{"formula": "CO on clean GaAs(110)", "case": "not dissociated, surface concentration 0.74E14 cm-2", "xc": "ωB97M-V//r²SCAN+rVV10", "remark": "the same calculation in r2SCAN+rVV10 missed its lab check", "adsorption energy (negative if bound) [eV]": -0.33}
{"formula": "SiCl3 adsorbed on the hydroxylated α-Al2O3 (0001) surface (15.3 bridging OH nm⁻²)", "case": "not dissociated, surface concentration 0.73E14 cm-2", "xc": "r²SCAN+rVV10", "remark": "not checked against measurements; a bond of the surface opens", "adsorption energy (negative if bound) [eV]": -0.99}
{"formula": "N2 on Si-terminated TaSi2(10-12)", "xc": "RPBE//rev-vdW-DF2", "remark": "the same calculation in rev-vdW-DF2 missed its lab check", "adsorption energy E_ads (negative = bound) [eV]": 0.02, "formation energy relative to NH3(g) and H2(g) [eV]": 1.63}
{"formula": "IrO3 adsorbed on Ir(211)", "xc": "r²SCAN+rVV10//rev-vdW-DF2", "remark": "the same calculation in rev-vdW-DF2 missed its lab check", "adsorption energy E_ads (negative = bound) [eV]": -5.10, "ΔE_f (vs. Ir(s), H2O(g), H2(g)) [eV]": 2.12}